At the LDA level, Ge$_2$SbGaTe$_5$ (space group P3m1) shows a density of states within about 0.4 eV of the Fermi level of 0.338 states/eV per atom.
At the LDA level, a sheet of MnGa2S4 shows a density of states within about 0.4 eV of the Fermi level of 0.301 states/eV per atom, a spin polarisation near the Fermi level of 18.11 % and a largest spin moment on one atom of 4.347 μB.
According to PBEsol, a neutral Mn vacancy in LaMnSi (space group P4/nmm) (24-atom cell) has a density of states within about 0.4 eV of the Fermi level of 0.933 states/eV per atom, a spin polarisation near the Fermi level of -29.21 %, a net spin moment of the cell of 11.92 μB and a largest spin moment on one atom of 2.246 μB.
At the revPBE level, a neutral Pt interstitial in CoPtSi4 (space group R-3m) (24-atom cell) shows a density of states within about 0.4 eV of the Fermi level of 0.221 states/eV per atom.
According to PBEsol, P substituting for As (next to 2 As, 2 Cr and 4 V) in VCrAs2 (space group Pmc21) (25% P) (remark: doubtful: the average over energy may be far from the value at the Fermi level itself, and can even change the other way) has a density of states within about 0.4 eV of the Fermi level of 0.773 states/eV per atom.
According to rSCAN, phosphorus replacing tellurium ($\mathrm{P_{Te}}$) in a sheet of copper(II) telluride (25% P) (remark: doubtful) has a density of states within about 0.4 eV of the Fermi level of 0.354 states/eV per atom.
At the PBE level, copper replacing iridium ($\mathrm{Cu_{Ir}}$) in cubic Laves phase SrIr$_2$ (1 in 16) shows a density of states within about 0.4 eV of the Fermi level of 0.874 states/eV per atom.
According to PBE, AgFeGa$_4$Se$_8$ (space group P1) has a density of states within about 0.4 eV of the Fermi level of 0.356 states/eV per atom, a spin polarisation near the Fermi level of -4.46 % and a largest spin moment on one atom of 3.216 μB.
At the r²SCAN+D3(BJ) level, As substituting for Ge (site 3 of 4) in Ge4Si3C3 (space group Cm) (1 in 12) shows a density of states within about 0.4 eV of the Fermi level of 0.200 states/eV per atom.
According to PBE, niobium replacing tungsten ($\mathrm{Nb_{W}}$) (next to 6 Mo and 2 W) in ordered W$_{0.375}$Mo$_{0.625}$ (space group Pmmm) (8.33% Nb) has a density of states within about 0.4 eV of the Fermi level of 0.562 states/eV per atom.
At the r²SCAN level, vanadium replacing titanium (site 2 of 2) in Hf$_2$Ti$_3$CN$_4$ (space group R$\bar{3}$m) (1 in 12) shows a density of states within about 0.4 eV of the Fermi level of 0.365 states/eV per atom.
According to PBEsol, a neutral Si vacancy (next to 3 C) in Si4C3Ge (space group Amm2) (32-atom cell) has a density of states within about 0.4 eV of the Fermi level of 0.091 states/eV per atom.